Simulation summary

Within r²SCAN+D3(BJ)-ATM, triclinic C16H11ClO (P1, #1) (+0.5% biaxial strain in the (001) plane) (remark: doubtful) is found to have a mean electron effective mass of 5.87 electron masses.
tetragonal C3H9In (P4_2/n, #86) was studied in mTASK, where its calculated band gap equals 5.85 eV.
Within DSH, monoclinic C5H8N4O4 (Cc, #9) (at 4 GPa) is found to have a calculated smallest direct gap of 6.820 eV.
trigonal WV2N3 (P3, #143) was studied in r²SCAN, where its density of states within about 0.4 eV of the Fermi level equals 0.593 states/eV per atom.
trigonal BiIn5Ag2Ni2 (P3m1, #156) was studied in SevenNet-0 (machine-learned potential), where its volume equals 21.8 Å³ per atom.
Within LDA (VWN), SrNiGa6 (P4/mmm) (on the lattice of CaNiGa6) is found to have a density of states within about 0.2 eV of the Fermi level of 0.269 states/eV per atom.
hexagonal niobium monoselenide (P-6m2, #187) was studied in r²SCAN, where its calculated band gap equals 0.00 eV.
Within HSE06, orthorhombic CdMgSe2 (Amm2, #38) (+1% biaxial strain in the (100) plane) is found to have an onset of strong absorption (10 per μm) of 3.652 eV, a reflectance at 589 nm of 15.69 %, a refractive index at 589 nm of 2.312, an extinction coefficient at 589 nm of 0.000, a refractive index at 193 nm of 2.460 and an extinction coefficient at 193 nm of 1.515.